Calculated properties

Within WC, a free-standing 2D crystal of VSnS$_{2}$Se$_{2}$ (remark: doubtful) is found to have a net magnetic moment of 0.10 μB per atom.
Within GGA-PBEsol, monoclinic Y$_{3}$Sc$_{2}$InN$_{6}$ (P2/m, monoclinic) is found to have a shortest distance from Sc to its first shell of neighbours of 2.295 Å and a longest distance from Sc to its first shell of neighbours of 2.363 Å.